Computed values

Calculations on the (3-1-21) surface of Ag24S8BrF7 [R3] with r2SCAN (remark: perhaps lowered by a distortion) yield a surface energy of 0.30 J/m².
Calculations on the (011) facet of orthorhombic SnBaS₃ [Pnma, no. 62] (alternative termination) with r2SCAN+rVV10 yield a surface energy of 0.63 J/m².
With r2SCAN, we obtain for the (114) facet of tetragonal V₃Ta₂Si₃ [I4cm, no. 108] a surface energy of 2.72 J/m².
Calculations on the (110) facet of wurtzite-stannite ZnCu₂GeS₄ [Pmn2₁, no. 31] with r2SCAN+rVV10 yield a surface energy of 0.50 J/m².
Calculations on the (010) surface of RuZn16Sn15As24N8 [P1] with r2SCAN yield a surface energy of 0.72 J/m².
Calculations on the (210) surface of CeIrGe [Pnma] with r2SCAN yield a surface energy of 1.14 J/m².
With r2SCAN, we obtain for the (0001) facet of rhombohedral SnAg₄P₁₀ [R3m, no. 160] a surface energy of 0.51 J/m².
With r2SCAN, we obtain for the (10-14) surface of Hg2NiTeO6 [R-3] a surface energy of 0.90 J/m².
Calculations on the (010) facet of monoclinic Ga₇YSe₂₀ [Cm, no. 8] with r2SCAN+rVV10 (remark: perhaps lowered by a distortion) yield a surface energy of 0.60 J/m².
With r2SCAN, we obtain for the (103) facet of tetragonal CoSrLi₂O₄ [I4̄2m, no. 121] a surface energy of 1.05 J/m².
Calculations on the (203̄) facet of monoclinic Zr₃Sc₂N₄ [C2/m, no. 12] with r2SCAN yield a surface energy of 1.55 J/m².
Calculations on the (116) surface of MgGeAs2 [I-42d] with r2SCAN+rVV10 yield a surface energy of 0.85 J/m².
Calculations on the (112) facet of triclinic SrSi₂B₂O₈ [P1̄, no. 2] with r2SCAN+rVV10 yield a surface energy of 0.97 J/m².
Calculations on the (415̄0) facet of rhombohedral Pd₄La₃ [R3̄, no. 148] with PBEsol yield a surface energy of 1.07 J/m².
Calculations on the (100) surface of CoGa2O4 [Fd-3m] with r2SCAN+U+rVV10 (remark: may be polar) yield a surface energy of 2.04 J/m².
Calculations on the (021) facet of orthorhombic Sn₁₅FeTe₁₆ [Fmm2, no. 42] with r2SCAN+rVV10 yield a surface energy of 0.34 J/m².
With r2SCAN+rVV10, we obtain for the (101) facet of monoclinic ThTl₂Se₃ [P2₁/m, no. 11] (remark: perhaps lowered by a distortion) a surface energy of 0.34 J/m².
With PBEsol, we obtain for the (123) facet of tetragonal In₁₆CdGe₇Te₃₂ [I4̄, no. 82] (remark: perhaps lowered by a distortion) a surface energy of 0.26 J/m².
Calculations on the (001) facet of tetragonal ordered ZnGe₀.₁₂₅Si₀.₈₇₅Sb₂ [I4̄, no. 82] with r2SCAN (remark: may be polar) yield a surface energy of 0.69 J/m².
With LDA, we obtain for the (101̄0) facet of AlTi₃C₂ MAX phase a surface energy of 2.45 J/m².
With r2SCAN, we obtain for the (101) facet of tetragonal IrLaGe₃ [I4mm, no. 107] a surface energy of 1.18 J/m².
Calculations on the (201) surface of Ba2AsS3I [Pnma] with r2SCAN+rVV10 yield a surface energy of 0.40 J/m².
With r2SCAN, we obtain for the (023) facet of orthorhombic AlHf₄N₂ [Cmcm, no. 63] a surface energy of 1.98 J/m².
With r2SCAN+rVV10, we obtain for the (100) facet of monoclinic Nb₂O₁₃Se₄ [Pc, no. 7] a surface energy of 0.60 J/m².